First-principles data

InAlPSb (space group R3m), (11-20) surface, 4.2 Å film
functional: MACE-MPA-0 (machine-learned potential)
surface formation energy: 0.30 J m-2

TaW₂Mo (space group C2/c, monoclinic), (0 0 1) slab, 6.8 Å film
functional: PET-OMat-S (machine-learned potential)
surface formation energy: 2.96 J m-2

GaNbO₄ (gallium orthoniobate) (space group I4̄m2, tetragonal), (1 0 0) slab, 3.8 Å film
functional: BLYP
remark: doubtful: it includes the strain energy of another functional's geometry
surface formation energy: 0.43 J m-2

Sr₂HfRuO₆ (space group I4/m, tetragonal), (1 0 0) slab, 5.7 Å film
functional: DFT-PBE
surface formation energy: 1.08 J m-2

RuPtGeSi (space group P2₁, monoclinic), (1 0 0) slab, 9.6 Å film
functional: PET-OMAD-S (machine-learned potential)
surface formation energy: 1.01 J m-2

ZrO₂ (zirconium(IV) oxide) (space group Pca2₁, orthorhombic), (1 0 0) slab, 10.5 Å film
functional: PW91
remark: doubtful: it includes the strain energy of another functional's geometry
surface formation energy: 1.24 J m-2
measured: ZrO2 (monoclinic, P21/c): mean surface energy = 1.9 J/m² (surface enthalpy, derived from experimental data)

NiAs-type CrTe (space group P63/mmc), (11-20) surface, 4.0 Å film
functional: DFT (r2SCAN)
remark: doubtful: it includes the strain energy of another functional's geometry
surface formation energy: 0.28 J m-2

HfZrO₄ (hafnium zirconate) (space group Cmmm, orthorhombic), (0 1 0) slab, 6.9 Å film
functional: MACE-MPA-0 (machine-learned potential)
surface formation energy: 0.64 J m-2

Cs₃NbAl₂C₃ (space group P6̄2m, hexagonal), (101̄0) slab, 21.4 Å film
functional: DFT-PBE
remark: doubtful: the cells may differ in a second way, such as a distortion that only some of them made, so their differences needn't come from the stated change
surface formation energy: -0.33 J m-2

In4GaPAs4 (space group R3m), (11-20) surface, 6.3 Å film
functional: SevenNet-l3i5 (machine-learned potential)
surface formation energy: 0.47 J m-2

Fe3CoPtNi (space group P3m1), (11-20) surface, 4.0 Å film
functional: PET-OMat-S (machine-learned potential)
surface formation energy: 1.88 J m-2

Pb4C3Ge (space group P3m1), (11-20) surface, 9.8 Å film
functional: DFT-PBE
surface formation energy: 0.51 J m-2

AgAu (space group P4/mmm, tetragonal), (1 0 1) slab, 7.0 Å film
functional: DFT (r2SCAN)
remark: doubtful: it includes the strain energy of another functional's geometry
surface formation energy: 0.87 J m-2

TiTa₂Nb₂N₅ (space group C2/m, monoclinic), (1 0 0) slab, 10.4 Å film
functional: MACE-MPA-0 (machine-learned potential)
surface formation energy: 1.35 J m-2

BaCo₂As₂ (space group I4/mmm, tetragonal), (1 0 1) slab, 11.1 Å film
functional: DFT (r2SCAN)
remark: doubtful: it includes the strain energy of another functional's geometry
surface formation energy: 0.89 J m-2

InAl₃As₄ (space group I4/mmm, tetragonal), (1 0 0) slab, 8.1 Å film
functional: MACE-MPA-0 (machine-learned potential)
surface formation energy: 0.31 J m-2

Nb₂TiC₃ (space group Immm, orthorhombic), (0 1 0) slab, 6.7 Å film
functional: DFT-PBE
surface formation energy: 1.44 J m-2

MgCO₃ (magnesium carbonate) (space group Pnma, orthorhombic), (1 1 0) slab, 4.7 Å film
functional: DFT-PBE
surface formation energy: 0.49 J m-2

Ga₃AlIn₂N₆ (space group P31m, trigonal), (101̄0) slab, 9.9 Å film
functional: PBE+D3(BJ)
remark: doubtful: it includes the strain energy of another functional's geometry
surface formation energy: 1.78 J m-2

L21 NbRu₂Al, (1 1 0) slab, 8.7 Å film
functional: DFT-PBEsol
surface formation energy: 2.81 J m-2

AgHF₂ (silver hydrogen difluoride) (space group R3̄m, rhombohedral), (101̄0) slab, 8.9 Å film
functional: SevenNet-l3i5 (machine-learned potential)
surface formation energy: 0.26 J m-2

SrZrO₃ (strontium zirconium trioxide) (space group Pnma, orthorhombic), (0 0 1) slab, 11.5 Å film
functional: DFT-PBEsol
surface formation energy: 1.21 J m-2

Co2Cu2Al (space group Imm2), (110) surface, 8.3 Å film
functional: DFT-PBEsol
surface formation energy: 1.78 J m-2

In₃GaBi₄ (space group I4̄2m, tetragonal), (0 0 1) slab, 4.9 Å film
functional: PET-OMat-S (machine-learned potential)
surface formation energy: 0.15 J m-2